Simulation summary

hexagonal AlAuTi (space group P63/mmc, No. 194) was studied in r²SCAN, where its calculated band-gap energy equals 0.00 eV.